Simulation summary

RPBE gives the hop of a single Ga impurity into an adjacent Al vacancy in Al in Fm-3m (2.83 Å jump with fractional vector 0, 0.5, 0.5) (remark: not checked against measurements) a migration barrier of 0.33 eV.

r²SCAN predicts that the hop of a single Pd impurity into an adjacent W vacancy in W in Im-3m (2.74 Å jump with fractional vector 0.5, 0.5, 0.5) (remark: not checked against measurements) has a migration barrier of 0.95 eV.

RPBE gives the hop of a single Re impurity into an adjacent Ag vacancy in Ag in Fm-3m (2.9 Å jump with fractional vector 0, 0.5, 0.5) (remark: not checked against measurements; sensitive to the k-points; not relaxed in its magnetic state) a migration barrier of 0.88 eV.

GGA-PBEsol predicts that the jump of one host Pt atom into a neighboring Pt vacancy in PtSi in Pnma (2.9 Å jump with fractional vector 0.01, -0.5, -0.38) (remark: not checked against measurements; the crystal distorts easily, so it may depend on the cell) has a migration barrier of 1.66 eV.

GGA-PBEsol predicts that the hop of a single In impurity into an adjacent Ru vacancy in Ru in P6_3/mmc (2.7 Å jump with fractional vector 1, 1, 0) (remark: not checked against measurements) has a migration barrier of 0.99 eV.

RPBE predicts that the migration of a lattice Cu atom into a neighboring V_Cu site in Cu3Al in Pmmn (2.57 Å jump with fractional vector 0, -0.25, 0.5, from the 2b Cu site to the 4e Cu site, with the a axis shorter than b) (remark: not checked against measurements) has a migration barrier of 0.57 eV and a saddle-point energy relative to the final state of the forward jump of 0.61 eV.

GGA-PBEsol predicts that the hop of a single Nb impurity into an adjacent Rh vacancy in Rh in Fm-3m (2.69 Å jump with fractional vector 0, 0.5, 0.5) (remark: not checked against measurements) has a migration barrier of 1.59 eV.

RPBE predicts that a single V self-diffusion hop by the vacancy mechanism in VSi2 in P6_222 (3.09 Å jump with fractional vector 0.5, 0, -0.33) (remark: not checked against measurements; not relaxed in its magnetic state) has a migration barrier of 4.53 eV.